Simulation summary

At the PET-MAD-S 1.6 (machine-learned potential) level, BeCu2HfTe4 (space group I-4, no. 82) shows a shear modulus (VRH average) of 12.70 GPa, an aggregate Young's modulus Y (VRH) of 35.41 GPa, a C11 of 64.28 GPa, a C12 of 50.10 GPa, a C13 of 50.29 GPa and a C33 of 72.18 GPa.